First-principles data

the reaction Ru(MeCp)2* → Ru(cyclo[C(CH2)CHCHCHCH])(MeCp)* + H* on Ru(0001) precovered with 10.1 H per nm², 1.59 nm² cell; harmonic transition-state theory on r2SCAN+rVV10//rev-vdW-DF2 (remark: the same calculation in rev-vdW-DF2 missed its lab check on clean surfaces' barriers; the search may have missed a lower arrangement of the layer; may be too fast, as any rise to the separated fragments isn't counted); log10 of the forward rate constant in s⁻¹ (200 °C): 8.4; log10 of the forward rate constant in s⁻¹ (300 °C): 9.2; log10 of the forward rate constant in s⁻¹ (400 °C): 9.8
the reaction Ir(EtCp)(cod)* → Ir(cyclo[C(CHCH3)CHCHCHCH])(cod)* + H* on Ir(211) precovered with 5.5 H per nm², 1.82 nm² cell, cod: 1,5-cyclooctadiene; harmonic transition-state theory on r2SCAN+rVV10//rev-vdW-DF2 (remark: the same calculation in rev-vdW-DF2 missed its lab check on clean surfaces' barriers; an adsorbate's ring lies on the surface, and has nearly left its metal; may be too fast, as any rise to the separated fragments isn't counted); log10 of the forward rate constant in s⁻¹ (200 °C): 7.5; log10 of the forward rate constant in s⁻¹ (300 °C): 8.4; log10 of the forward rate constant in s⁻¹ (400 °C): 9.1